{"compound": "ZnGaAlSe4 (zinc gallium aluminum selenide)", "space_group": "I-4", "method": "PET-OMat-S+D3(BJ) (machine-learned potential)", "lowest optical phonon at the zone centre (negative if imaginary) [cm⁻¹]": 78.15}
{"compound": "Li2TaNbO6", "space_group": "R3", "system": "+1.6% biaxial strain in the (0001) plane", "method": "PBEsol0", "calculated smallest direct gap [eV]": 5.684}
{"compound": "2H-ScCuO2", "space_group": "P63/mmc", "method": "GW (G0W0@PBE)", "calculated band gap [eV]": 3.5, "experimental value": "ScCuO2 (phase not stated): optical gap 3.3 eV"}
{"compound": "intermetallic Co3Tl4In3", "space_group": "Im-3m", "method": "PBE", "formation energy [eV per atom]": 0.2}
{"compound": "NiCu3", "space_group": "R-3m", "system": "+1% biaxial strain in the (0001) plane", "method": "PBE", "density of states within about 0.2 eV of the Fermi level [states/eV per atom]": 0.518, "mean Fermi velocity [10⁵ m/s]": 5.400}
{"compound": "YNbO4 (yttrium niobate)", "space_group": "Cmmm", "system": "P = 6 GPa", "method": "LAK", "mean electron effective mass [electron masses]": 0.91}
{"compound": "calcite-type cadmium carbonate", "system": "+4.5% biaxial strain parallel to (0001)", "method": "PBEsol", "hole mass (harmonic mean over directions) [m_e]": 1.683, "energy relative to the unstrained cell [meV/atom]": 23.27, "mean in-plane stress, positive in tension [GPa]": 7.375}
{"compound": "LiCoOSe", "space_group": "R3m", "system": "P = 6 GPa", "method": "PBEsol", "lattice constant a [Å]": 3.099, "lattice constant c [Å]": 16.27, "density [g/cm³]": 5.920, "mean distance to the nearest neighbour [Å]": 2.053, "shortest distance from Co to its first shell of neighbours [Å]": 2.100, "longest distance from Co to its first shell of neighbours [Å]": 2.223}
{"compound": "intermetallic Au3In2", "space_group": "P-3m1", "method": "LDA", "remark": "doubtful: it includes the strain energy of another functional's geometry", "formation energy [eV per atom]": -0.2}
{"compound": "Si3Ge3N8", "space_group": "P-6", "method": "PET-OMAD-S+D3(BJ) (machine-learned potential)", "formation energy [eV per atom]": -0.8}
{"compound": "hcp magnesium", "method": "EAM (force field)", "remark": "without LO-TO splitting", "highest zone-center phonon frequency [cm⁻¹]": 321, "experimental value": "highest zone-centre phonon 7.23 THz (hcp, 290 K, Γ3+ mode, from force-constant fit to measured phonon data)"}
{"compound": "Na4AuCuP2", "space_group": "C2/m", "system": "-1.5% biaxial strain in the (100) plane", "method": "PBE", "calculated smallest direct gap [eV]": 0.599}
{"compound": "Zn2SSe", "space_group": "R3m", "method": "GW (G0W0@PBE)", "calculated band gap [eV]": 2.6}
{"compound": "MgSiAs2O8", "space_group": "Amm2", "system": "-1% [010] uniaxial strain", "method": "PBEsol", "remark": "doubtful", "hole mass (harmonic mean over directions) [m_e]": 3.061}
{"compound": "Ti3CN", "space_group": "R-3", "system": "keeping the Zr3CN lattice", "method": "PBEsol", "mean distance to the nearest neighbour [Å]": 2.255, "mean distance from the Ti site to its 4 nearest neighbours [Å]": 2.279}
{"compound": "K3NbO8 (potassium niobium oxide)", "space_group": "I-42m", "method": "PBE", "lowest optical phonon at the zone centre (negative if imaginary) [cm⁻¹]": 31.01, "mean electronic relative permittivity": 2.681, "long-wavelength refractive index (mean over directions)": 1.637, "birefringence (extraordinary less ordinary index)": -0.007}
{"compound": "YScN2", "space_group": "P3m1", "method": "PET-MAD-S 1.6 (machine-learned potential)", "elastic constant C44 [GPa]": 137.2}
{"compound": "Sn2FeNbO6 (tin iron niobium oxide)", "space_group": "P4/mmm", "system": "P = 6 GPa", "method": "PBEsol", "remark": "doubtful", "lattice constant c [Å]": 7.680, "mean distance to the nearest neighbour [Å]": 2.047, "shortest distance from Fe to its first shell of neighbours [Å]": 1.877, "change in volume [%]": -3.259}
{"compound": "BaSe3 (barium triselenide)", "space_group": "P-421m", "system": "-1.5% [100] uniaxial strain", "method": "LDA", "energy relative to the unstrained cell [meV/atom]": 0.863, "uniaxial stress, positive in tension [GPa]": -0.632}
{"compound": "Ni2GeSi", "space_group": "Pmc21", "system": "-1% [010] uniaxial strain", "method": "PBEsol", "density of states within about 0.2 eV of the Fermi level [states/eV per atom]": 0.265, "energy relative to the unstrained cell [meV/atom]": 0.473, "uniaxial stress, positive in tension [GPa]": -1.137}
{"compound": "WMoO6 (tungsten molybdenum oxide)", "space_group": "Cmmm", "method": "r2SCAN", "mean electron effective mass [electron masses]": 0.26}
{"compound": "intermetallic PdAu4Cu3Sn4", "space_group": "C2/m", "method": "PET-OMat-S (machine-learned potential)", "remark": "without LO-TO splitting", "highest zone-center phonon frequency [cm⁻¹]": 183}
{"compound": "Ga2AlBAs4", "space_group": "Pm", "system": "P = 1.5 GPa", "method": "PET-OMat-S (machine-learned potential)", "volume [Å³ per atom]": 21}
{"compound": "Ag2HgSi (silver mercury silicide)", "space_group": "F-43m", "method": "PET-MAD-S 1.6 (machine-learned potential)", "volume [Å³ per atom]": 19}